DFT results

| formula | case | method | remark | result |
|---|---|---|---|---|
| Cl-adsorbed GaAs(110) (θ = 4.4 Cl/nm², initially adsorbate-free surface) | reaction 1/2 Cl2(g) → Cl(surface), 1.35 nm² cell | r²SCAN+rVV10 | this method missed its lab check on metals; a rebuilt layer, which a real surface needn't reach | mean energy change of the reaction on going from zero to this coverage -1.93 eV; avg. reaction energy, initial coverage 3.0 nm⁻², final coverage as stated -2.14 eV |
| initially bare amorphous Al$_{2}$O$_{3}$ surface after substitution of 2 F for each of 9.9 O atoms per nm² | reaction O(surface) + F2(g) → 2 F(surface) + 1/2 O2(g), 1.11 nm² cell | rev-vdW-DF2//r²SCAN+rVV10 | not checked against measurements; a rebuilt layer, which a real surface needn't reach; one patch of a glass that a learned potential made; the slab may be too thin | mean energy change of the reaction on going from zero to this coverage -4.66 eV |
| Al(111) surface carrying 10.9 adsorbed chlorine atoms per nm², with no termination before adsorption | reaction Cl(g) → Cl(surface), 0.83 nm² cell | r²SCAN+rVV10 | this method missed its lab check; a rebuilt layer, which a real surface needn't reach | mean energy change of the reaction on going from zero to this coverage -3.65 eV |
| initially bare Si0.5Ge0.5(100), with buckled dimers (p(2×2)), after adsorbing 1.6 Br per nm² | reaction Br(g) → Br(surface), 1.23 nm² cell | RPBE//r²SCAN+rVV10 | r2SCAN+rVV10 missed its lab check on metals; one random arrangement of the alloy | mean energy change of the reaction on going from zero to this coverage -2.84 eV |
| initially bare amorphous InGaZnO4, after adsorbing 5.2 H per nm² | reaction H(g) → H(surface), 1.16 nm² cell | HSE06//r²SCAN+rVV10 | not checked against measurements; a rebuilt layer, which a real surface needn't reach; one patch of a glass that a learned potential made | mean energy change of the reaction on going from zero to this coverage -2.85 eV |
| F-substituted anatase TiO$_{2}$(101), with 1.7 O/nm² of the initially bare surface replaced by 2 F per O | reaction O(surface) + 2 HF(g) → 2 F(surface) + H2O(g), 1.16 nm² cell | r²SCAN+rVV10 | not checked against measurements | mean energy change of the reaction on going from zero to this coverage -1.56 eV; avg. reaction energy, initial coverage 0.9 nm⁻², final coverage as stated -1.57 eV |
| Si(100)-(2×1), with one OH and one H on each dimer, and every OH on the same side of the row, after replacing 3.4 OH per nm² by F | reaction OH(surface) + 1/2 F2(g) → F(surface) + 1/2 O2(g) + 1/2 H2(g), 1.18 nm² cell | RPBE//r²SCAN+rVV10 | r2SCAN+rVV10 missed its lab check on metals | mean energy change of the reaction on going from zero to this coverage -0.74 eV |
| W(110) surface carrying 7.1 adsorbed oxygen atoms per nm², with no termination before adsorption | reaction 1/2 O2(g) → O(surface), 0.85 nm² cell | r²SCAN+rVV10 | this method missed its lab check | mean energy change of the reaction on going from zero to this coverage -4.53 eV; avg. reaction energy, initial coverage 4.7 nm⁻², final coverage as stated -4.53 eV |
| initially bare Ru(10-10), after adsorbing 4.4 O per nm² | reaction O(g) → O(surface), 0.92 nm² cell | rev-vdW-DF2//r²SCAN+rVV10 | r2SCAN+rVV10 missed its lab check; r2SCAN+rVV10's magnetism here may be an artefact | mean energy change of the reaction on going from zero to this coverage -6.01 eV |
| initially bare bixbyite-type In$_{2}$O$_{3}$(111) after O → 2 Br exchange at 0.6 O sites per nm² | reaction O(surface) + 2 HBr(g) → 2 Br(surface) + H2O(g), 1.78 nm² cell | rev-vdW-DF2//r²SCAN+rVV10 | not checked against measurements | mean energy change of the reaction on going from zero to this coverage -3.20 eV |
| Cu(111) surface carrying 4.6 adsorbed hydrogen atoms per nm², with no termination before adsorption | reaction H(g) → H(surface), 0.66 nm² cell | r²SCAN+rVV10 | this method missed its lab check | mean energy change of the reaction on going from zero to this coverage -2.70 eV |
| originally adsorbate-free Ge(100) with buckled dimer rows in p(2×2) order, with 4.7 Br nm⁻² added by adsorption | reaction 1/2 Br2(g) → Br(surface), 1.28 nm² cell | RPBE//r²SCAN+rVV10 | r2SCAN+rVV10 missed its lab check on metals | mean energy change of the reaction on going from zero to this coverage -1.44 eV; avg. reaction energy, initial coverage 3.1 nm⁻², final coverage as stated -1.28 eV |